compound & space group & case & functional & remark & vacuum work function [eV] & measured \\
\hline
Hf$_2$Se$_3$ (010) surface & #15 & slab thickness = 16.7 Å & GGA-PBEsol & - & 4.1 & - \\
Mg5Sb & Cmmm & (100) surface, 8.9 Å film & BEEF-vdW & - & 4.0 & - \\
IrPd5 & P-6m2 & (11-20) surface, 4.1 Å film & vdW-DF3-opt2 & - & 5.1 & - \\
FeTi$_3$N (110) surface & #63 & slab thickness = 11.4 Å & HSE06 & - & 3.0 & - \\
Rh$_2$Ir & - & (001)-oriented film, film thickness ~11 Å & GGA-PBEsol & - & 5.5 & - \\
ScHfSn & P4/nmm & (100) surface, 12.5 Å film & GGA-PBEsol & - & 3.8 & - \\
Pd$_2$BaP$_4$ (100) surface & #139 & slab thickness = 3.4 Å & rVV10 & - & 4.8 & - \\
Sr3Au2Ga4 & C2/m & (010) surface, 6.7 Å film & HSEsol & - & 3.2 & - \\
PdRhSrP$_2$ (100) surface & #119 & slab thickness = 4.1 Å & HSE06 & - & 3.4 & - \\
SnAg$_4$ (101) surface & #87 & slab thickness = 7.1 Å & r²SCAN & - & 4.4 & - \\
Rh$_3$Nb$_2$Mg (110) surface & #123 & slab thickness = 6.2 Å & GGA-PBEsol & - & 4.5 & - \\
Bi$_2$Sn$_4$P (10$\bar{1}$1) surface & #166 & slab thickness = 3.7 Å & r²SCAN & - & 4.3 & - \\
SrNi2Ga2 & - & (101) film, about 12 Å thick (on the ordered crystal's own axes), with In for the outermost Ga & HSE06 & - & 3.9 & - \\
AlRu$_2$Mo (110) surface & #123 & slab thickness = 6.3 Å & GGA-PBEsol & - & 4.8 & - \\
BiCaBa$_2$O$_6$ (11$\bar{2}$0) surface & #148 & slab thickness = 6.1 Å & HISS & - & 6.7 & - \\
ordered NbW$_{0.5}$Mo$_{0.5}$ (110) surface & #123 & slab thickness = 4.5 Å & GGA-PBEsol & - & 4.5 & - \\
Ga$_2$Ni$_3$Ba (100) surface & #2 & slab thickness = 8.2 Å & HSEsol & - & 2.9 & - \\
Ag$_5$La$_4$Sr & - & (110)-oriented film, approx. thickness 8 Å, Au instead of the outermost Ag & r²SCAN & - & 2.8 & - \\
Te (001) surface & #221 & slab thickness = 13.0 Å & LDA & - & 4.9 & Te (P3121): work function = 4.7 eV (polycrystal, preferred literature value) \\
CoZr$_3$Ge$_2$ (001) surface & #62 & slab thickness = 5.2 Å & GGA-PBEsol & - & 3.9 & - \\
PdBa$_2$Ge (11$\bar{2}$0) surface & #160 & slab thickness = 4.5 Å & GGA-PBEsol & - & 2.8 & - \\
AgNb$_2$F$_{12}$ & - & $\mathrm{O_{F}}$ defect (site 3 of 6) in a sheet, site fraction 1/24 & LDA & doubtful & 8.4 & - \\
MoGeSi & P4/mmm & (110) surface, 4.6 Å film & LDA & - & 4.5 & - \\
FeSc$_5$ (100) surface & #12 & slab thickness = 5.1 Å & GGA-PBEsol & - & 3.4 & - \\
AuPd$_4$W (110) surface & #47 & slab thickness = 6.8 Å & MS-PBEl & - & 5.0 & - \\
Au$_2$ScY$_2$ (100) surface & #127 & slab thickness = 11.9 Å & r2SCAN+SOC & - & 3.3 & - \\
Sn$_4$Cu$_2$Ni (010) surface & #12 & slab thickness = 10.3 Å & r²SCAN & - & 4.5 & - \\
BaAsF (010) surface & #12 & slab thickness = 4.5 Å & vdW-DF3-opt1 & - & 2.9 & - \\
ZnAg$_4$ (110) surface & #12 & slab thickness = 10.2 Å & r²SCAN & - & 4.1 & - \\
BiPt$_2$Y$_2$ (100) surface & #127 & slab thickness = 3.9 Å & AM05 & doubtful & 4.0 & - \\
In$_2$Sc$_3$Mg (10$\bar{1}$0) surface & #164 & slab thickness = 8.6 Å & r2SCAN+D3(BJ) & - & 3.7 & - \\
Ag$_2$Pt$_3$ (110) surface & #139 & slab thickness = 7.8 Å & HISS & - & 5.0 & - \\